Computed values

Calculations on CdNiFe<sub>15</sub>Ge<sub>7</sub>O<sub>32</sub> [Cm] with r2SCAN+U yield a formation energy of -1.7 eV/atom. With r²SCAN, we obtain for Nb<sub>16</sub>N<sub>17</sub> [Pmm2] a volume of 11 Å³ per atom. Experiment gives ZrH2 (I4/mmm) a formation enthalpy of -165 kJ/mol (298 K). With r²SCAN, we obtain for ε-ZrH<sub>2</sub> a formation energy of -0.6 eV/atom. With r2SCAN+rVV10, we obtain for CsY<sub>3</sub>Te<sub>4</sub>(0001) surface [R-3m] a specific surface energy of 0.4 J/m².